Formula, Space group, Functional, Calculated band-gap energy [eV]
silver cadmium aluminum telluride (AgCd2AlTe4), No. 121, HSE06 hybrid DFT, 1.83
HfZrN2, R-3m, DFT (PBEsol), 0.00